formula & symmetry & system & theory & result \\
\hline
Mn₃CuN & P-4m2 & - & optB86b-vdW & net magnetic moment 0.00 μB per atom \\
Al₃NPAs & P3m1 & - & LDA & volume 17.3 Å³ per atom \\
ordered Sn₀.₅Ge₀.₅Sb₂Te₄ & - & 2D slab, +1% uniaxial strain along the shortest lattice vector & rev-vdW-DF2 & ionization potential 4.83 eV \\
ordered AlTe₀.₂₅Se₀.₂₅S₀.₅ & P3m1 & ordering with P3m1 symmetry, 12% of pairs unlike & PBE+D3(BJ) & volume 24.3 Å³ per atom \\